- α-cristobalite SiO2(101) with 4.9 F per nm², ligand transfer F* + ZrCl4 → Cl* + ZrFCl3, which hands Cl to a top Si atom (originally bonded to 3 O and 1 F), 1.63 nm² cell: transition-state theory on rev-vdW-DF2//r²SCAN+rVV10 (remark: r2SCAN+rVV10 missed its lab check on barriers; a higher saddle may lie on the way) log10 of the reaction rate per free site (s⁻¹) from the gas at 1 Torr and 150 °C -8.3, log10 of the reaction rate per free site (s⁻¹) from the gas at 1 Torr and 250 °C -6.7, log10 of the reaction rate per free site (s⁻¹) from the gas at 1 Torr and 350 °C -5.5, log10 of the surface reaction rate constant in s⁻¹ at 150 °C, from the adsorbed state 0.0, log10 of the surface reaction rate constant in s⁻¹ at 250 °C, from the adsorbed state 2.2, log10 of the surface reaction rate constant in s⁻¹ at 350 °C, from the adsorbed state 3.7
- I-terminated Ge(100)-(2×1), one I per dimer atom, etch step (*Ge)2(*GeI)GeI + HF(g) → (*Ge)2GeIF + *GeHI (HF breaking the Ge-Ge dimer bond), in-plane supercell area: 1.28 nm2: transition-state theory on r²SCAN+rVV10 (remark: this method missed its lab check on barriers; a lower path may exist) log10 of the reaction rate per free site (s⁻¹) from the gas at 1 Torr and 25 °C -28.5, log10 of the reaction rate per free site (s⁻¹) from the gas at 1 Torr and 250 °C -15.0, log10 of the reaction rate per free site (s⁻¹) from the gas at 1 Torr and 600 °C -7.7, log10 of the surface reaction rate constant in s⁻¹ at 25 °C, from the adsorbed state -23.6, log10 of the surface reaction rate constant in s⁻¹ at 250 °C, from the adsorbed state -8.7